{"formula": "TiSn2Se6", "sg": "C2/m", "xc": "rVV10", "density of states within about 0.2 eV of the Fermi level [states/eV per atom]": 0.357, "shear modulus (Hill average) [GPa]": 15.68, "Young's modulus (Hill average) [GPa]": 41.19, "Poisson's ratio (Hill average)": 0.313}
{"formula": "CdIn4P4Se", "sg": "R3m", "case": "lattice parameters set to CdGa4P4Se values", "xc": "M06-2X", "theoretical smallest direct gap [eV]": 4.683}